First-principles data

Q: What does HSE06 hybrid DFT give for Rb$_{2}$CuBr$_{5}$ (rubidium copper bromide) [P4/mmm, no. 123]?
A: The calculated electronic band gap is 0.2 eV.

Task: estimate the r2SCAN+rVV10, with independent particles result for Hf$_{3}$PSe$_{3}$ [Pm$\bar{3}$m, no. 221].
Answer: film k at 193 nm 1.80 and film n at 193 nm 2.12